When InB4P2Sb3 [#160] (4 GPa) is calculated with r2SCAN, the lowest optical phonon at the zone centre (negative if imaginary) is 48.72 cm⁻¹.
We ran r2SCAN+D3(BJ) on TaWMo2S8 [#156] and found that its lowest optical phonon at the zone centre (negative if imaginary) is 18.21 cm⁻¹.
We ran PBEsol on RbAuS2 [#47] and found that its lowest optical phonon at the zone centre (negative if imaginary) is 61.50 cm⁻¹.
When HfCo4Pt [#216] is calculated with PBEsol, the lowest optical phonon at the zone centre (negative if imaginary) is 119.0 cm⁻¹.
When Mg3HgS4 [#65] ([100]–[010] shear strain: +3.6%) is calculated with SevenNet-l3i5 (machine-learned potential), the lowest optical phonon at the zone centre (negative if imaginary) is 56.85 cm⁻¹.
We ran r2SCAN on β-cristobalite silicon(IV) oxide [#122] and found that its lowest optical phonon at the zone centre (negative if imaginary) is 140.4 cm⁻¹, its mean lattice thermal conductivity at 300 K is 11.20 W/(m K), its lattice thermal conductivity across the c axis at 300 K is 11.53 W/(m K), its lattice thermal conductivity along the c axis at 300 K is 10.53 W/(m K) and its mean lattice thermal conductivity at 300 K with a single isotope of each element is 11.21 W/(m K). Measurements on SiO2 (amorphous, fused silica) find a thermal conductivity of 1.4 W/(m K) (bulk). Measurements on SiO2 (quartz, P3121) find a thermal conductivity of 6.69 W/(m K) (single crystal, in the basal plane, approximate value) and a thermal conductivity of 11 W/(m K) (single crystal, along c, 273 to 290 K).
We ran BEEF-vdW on Rb2CdZnSb2 [#187] and found that its lowest optical phonon at the zone centre (negative if imaginary) is 28.63 cm⁻¹.
When ZrPt2S5Se [#8] is calculated with r2SCAN+rVV10, the lowest optical phonon at the zone centre (negative if imaginary) is 44.32 cm⁻¹.
When SbNS2F6 [#12] (2 GPa) is calculated with rVV10, the lowest optical phonon at the zone centre (negative if imaginary) is 63.79 cm⁻¹.
When ScBrI2 [#12] (3 GPa) is calculated with r2SCAN+D3(BJ), the lowest optical phonon at the zone centre (negative if imaginary) is 49.76 cm⁻¹.
When PbMg2ZnSe4 [Pm] (on the lattice of PbCd2ZnSe4) is calculated with PBEsol, the lowest optical phonon at the zone centre (negative if imaginary) is 27.67 cm⁻¹.
When Mg4La [#87] is calculated with PET-MAD-S 1.6 (machine-learned potential), the lowest optical phonon at the zone centre (negative if imaginary) is 78.32 cm⁻¹.